We ran DFT-r2SCAN on the NbW9(012) surface in P2/m and found that its E_vac − EF is 4.22 eV.
We ran DFT-r2SCAN on the ordered Hf1.5Zr1.5Os(110) surface in P4/mmm and found that its E_vac − EF is 4.05 eV.
When the ZnCr4Se3S(11-20) surface in P-31m is calculated with DFT-r2SCAN, the E_vac − EF is 5.07 eV.
In experiments on ZrN (Fm-3m), the work function is 3.9 eV. When the (100) surface of rock-salt ZrN in Fm-3m is calculated with DFT-r2SCAN, the E_vac − EF is 2.10 eV.
When the Er2RuIr(212) surface in P4/mmm is calculated with DFT-r2SCAN, the E_vac − EF is 3.39 eV.
We ran DFT-r2SCAN on the (310) surface of Lu2Zr4Ga3N3 in Cmcm and found that its E_vac − EF is 3.62 eV.
When the ErIr2Pt(210) surface in P4/mmm is calculated with DFT-PBEsol, the E_vac − EF is 4.20 eV.
We ran DFT-r2SCAN on the (102) surface of HfNi4Be2Si2 in P4/mmm (no spin) and found that its E_vac − EF is 4.45 eV.
When the Zr3P(101) surface in P42/n is calculated with DFT-r2SCAN, the E_vac − EF is 3.46 eV.
When the TmNi2RuBe2(100) surface in Cmmm (NSP calculation) is calculated with DFT-r2SCAN, the E_vac − EF is 4.14 eV.
When the Pd4P(110) surface in Cmmm is calculated with DFT-r2SCAN, the E_vac − EF is 4.49 eV.
We ran DFT-r2SCAN on the V5B6(131) surface in Cmmm and found that its E_vac − EF is 4.67 eV.
We ran DFT-PBEsol on the (201) surface of Ti6IrGa in Pm-3 and found that its E_vac − EF is 4.01 eV.
When the (210) surface of LuRu2Ga in Fm-3m is calculated with DFT-r2SCAN, the E_vac − EF is 3.55 eV.
When the HfTa3N6(10-2) surface in P21/m is calculated with DFT-r2SCAN, the E_vac − EF is 3.64 eV.
When the ErIr3B2(21-31) surface in P6/mmm is calculated with DFT-r2SCAN, the E_vac − EF is 4.48 eV.
We ran DFT-r2SCAN on the CoNi(011) surface in Pmma and found that its E_vac − EF is 4.77 eV.
We ran DFT-r2SCAN on the ErPt6Ga(113) surface in P4/mmm and found that its E_vac − EF is 4.73 eV.
We ran DFT-PBEsol on the Ti3P(001) surface in Pnma and found that its E_vac − EF is 3.61 eV.
We ran DFT (LDA) on the (111) surface of PaNi2OsBe2 in Cmmm (no spin) and found that its E_vac − EF is 4.47 eV.
When the ZrNi2RuBe2(131) surface in Cmmm (NSP calculation) is calculated with DFT-r2SCAN, the E_vac − EF is 4.47 eV.
We ran DFT-r2SCAN on the (10-17) surface of TaW2B6 in R-3m and found that its E_vac − EF is 4.70 eV.
When the Lu2Hf2Ti2Ga3N3(310) surface in Cmc21 is calculated with DFT-r2SCAN, the E_vac − EF is 3.79 eV.
We ran DFT-r2SCAN on the Th6In2O(111) surface in Fm-3m and found that its E_vac − EF is 3.49 eV.